- BaPrAlO4 (Fmm2): N12 (remark: doubtful: it relaxed to a cell whose proportions differ from the given one's by over 8%) largest local spin magnetic moment μ_spin 1.924 μB
- Fe₅Ni₄Si₃ (Imm2), Imm2 chemical order, 50% hetero-pairs: r²SCAN magnetization M 1.01 μB/atom
- ZrSnPtS₆ (P3m1), biaxially strained by +1% in the (0001) plane: rev-vdW-DF2 V/N 21.4 Å3/atom
- ScHf₄Tl₅ (P4/mmm), fixed ScTi₄Tl₅ cell: PBEsol mean NN distance 3.001 angstrom, mean bond length between the Hf site and its 12 nearest neighbours 3.034 angstrom
- L12 Pt3Sn (Pm-3m), +3.6% shear strain between [110] and [001]: LDA density of states within about 0.2 eV of the Fermi energy 0.305 states/eV per atom, Fermi-surface average of vF 3.086 10⁵ m/s, E_strain 5.033 meV/atom, shearing stress (τ) 2.916 GPa
- Ba2IrO4 (I4/mmm): PBEsol enthalpy of formation -2.00 eV per atom
- In₇Te (Fm-3m), -0.75% uniaxial strain parallel to [110]: MACE-MPA-0 (machine-learned potential) E_strain 0.056 meV/atom, σ_uniaxial (tensile > 0) -0.080 GPa
- ordered SrS₀.₈Se₀.₂ (C2/m): HSE03 calculated band gap Eg 3.09 eV